Formula, Case, Method, Remark, BE(Cu 2p3/2) relative to the Fermi edge with single-line experimental calibration [eV], Copper 2p3/2 core-electron binding energy shift (ΔCEBE) from the same level in the substrate [eV]
bare Cu(111), "surface Cu atom (bonded to H and 9 Cu; level with the adsorbate-free surface's top heavy atom; one of 6 alike) beside reacted SnH4 (split into H2Sn (on Cu) and 2 × H (on Cu)), coverage 1.14 per nm²", RPBE ΔSCF on r²SCAN+rVV10 geometries, "its lab check passed, but had no case like this; other products may be lower", 932.70, -0.11